Simulation summary

FePt₅ (#65) by DFT (PBEsol) -> atomic volume 15 Å^3/atom